Computed values

- bare (0001) surface of α-Al<sub>2</sub>O<sub>3</sub>, O atom (bonded to W, and to Al of the surface) of intact adsorbed WOCl4, coverage 0.73 per nm²: r2SCAN ΔSCF on r2SCAN+rVV10 geometries (remark: its lab check passed, but had no case like this; partly dissociated, with a bond stretched by over 18%; at best metastable, as a reacted form is lower; a bond of the surface opens; less sure, as electrons probably drifted into a level that the hole pulls down) core-level O 1s binding energy (from the vacuum level of the adsorbate-free surface, calibrated to one measured line) 537.51 eV, core-level O 1s binding-energy shift (relative to the substrate's own line) 2.17 eV, final-state (screening) part of the O 1s shift (relative to the substrate's own line) -1.00 eV
- hydroxylated monoclinic HfO<sub>2</sub>(-111) with terminal and bridging OH densities of 2.3 and 2.3 nm⁻² respectively, band of the antisymmetric Hf-O stretch of O bonded to two Hf (mixed with the antisymmetric Hf-O stretch of O bonded to three Hf; one mode per cell) at the reacting site after the step O-H* + O-Hf(OH)3* → (O)2Hf(OH)2* + H2O (earlier: HfCl4 binds at O-H and loses Cl as HCl, then H2O replaces the grafted group's Cl with OH, releasing HCl (three times)), 1.3 nm² cell: GGA-PBEsol (remark: not checked against measurements; the product may have lower forms; less sure, as it couples to atoms that were held) infrared intensity (per cell, field normal to the surface) 19 km/mol